Calculated properties

formula; space group; theory; result
SrAgF4; I4/mcm; r2SCAN; "EFG V_zz (F) 9.49 ×10²¹ V/m²; η_Q(F) 0.13"
YZr2Sn; Cmcm; r2SCAN; "EFG V_zz (Y) -3.16 ×10²¹ V/m²; η_Q(Y) 0.03; EFG V_zz (Sn) -0.86 ×10²¹ V/m²; η_Q(Sn) 0.72"